Computed values

## gas-phase dissociative ionization e⁻ + Ni(CO)2(thf) → Ni(CO)2 + THF⁺ + 2 e⁻, thf: tetrahydrofuran
PBE0-D3(BJ)//ωB97X-D3(BJ) results
remark: not checked against measurements
thermochemical onset at 0 K: 9.79 eV